First-principles data

formula  space group  theory  direct absorption onset at α = 1 μm⁻¹ [eV]  calculated absorption onset relative to the band gap [eV]  direct absorption onset at α = 10 μm⁻¹ [eV]  direct absorption coefficient at 589 nm [per μm]  ideal solar cell efficiency for a 0.5 μm thick absorber with direct absorption only [%]
Zn₃(TeO₃)₂Cl₂  C2/m, #12  r2SCAN+rVV10 shifted to the HSE06 gap  4.29  0.21  5.27  0.00  0.0
La₂NiO₃F₂  Cccm, #66  r2SCAN+U shifted to the HSE06 gap  4.58  0.19  5.20  0.00  0.0
K₂Li₂GeO₄  P1̄, #2  r2SCAN shifted to the HSE06 gap  5.77  0.41  6.35  0.00  0.0
K3CuH4  Pmmn  r2SCAN shifted to the HSE06 gap  3.51  0.08  3.93  0.00  1.2
RbK2LiCl4  Cmcm  r2SCAN+rVV10 shifted to the HSE06 gap  6.46  0.10  7.31  0.00  0.0
CsZnPS₄  P2₁/m, #11  r2SCAN+rVV10 shifted to the HSE06 gap  4.01  0.60  4.88  0.00  0.2
Na₃NpO₄(OH)₂·2H₂O  P2₁/c, #14  r2SCAN shifted to the HSE06 gap  3.74  0.14  4.84  0.00  0.4
Li₂ZnMnCl₆  R3, #146  r2SCAN+U shifted to the HSE06 gap  5.20  0.25  5.87  0.00  0.0
BiRh(SeO3)3  P212121  r2SCAN shifted to the HSE06 gap  3.64  0.29  4.69  0.00  0.8
LiLa₂US₆  P2₁/c, #14  r2SCAN shifted to the HSE06 gap  3.43  0.71  3.73  0.00  2.5
Bi₄Cu₃V₂O₁₄  P1̄, #2  r2SCAN shifted to the HSE06 gap  3.63  0.10  3.91  0.00  0.6
Ba₂HfTiO₆  P4mm, #99  r2SCAN shifted to the HSE06 gap  4.45  0.39  4.91  0.00  0.0